Within PBEsol on r²SCAN geometries, shear displacement of 1/2[1$\bar{1}$0] across the (001) slip plane in titanium digermanide (Fddd) (between atomic planes 2.19 Å apart, axes b < a < c) (remark: not checked against measurements) is found to have a unstable stacking fault energy (relaxed only along the normal) of 1210 mJ/m².
Shear displacement of 1/2[1$\bar{1}$1] across the (110) slip plane in ruthenium aluminide (Pm$\bar{3}$m) (under 3% compressive strain along the plane's normal, counting the work against that constant stress) was studied in LDA on r²SCAN geometries (remark: not checked against measurements), where its unstable stacking fault energy (also relaxed sideways) equals 1232 mJ/m².
Within r2SCAN, shear displacement of 1/6[$\bar{1}$$\bar{1}$2] across the (111) slip plane in hafnium carbide (Fm$\bar{3}$m) (remark: not checked against measurements; this path leads to another fault) is found to have a unstable stacking fault energy (also relaxed sideways) of 2923 mJ/m² and a fraction of the slip at the energy's maximum (also relaxed sideways) of 0.94.
Shear displacement of 1/3[$\bar{1}$2$\bar{1}$0] across the (10$\bar{1}$0) slip plane in osmium (P6$_{3}$/mmc) was studied in r2SCAN (remark: not checked against measurements), where its unstable stacking fault energy (relaxed only along the normal) equals 1580 mJ/m², its fraction of the slip at the energy's maximum (relaxed only along the normal) equals 0.4 and its greatest restoring stress (relaxed only along the normal) equals 23.95 GPa.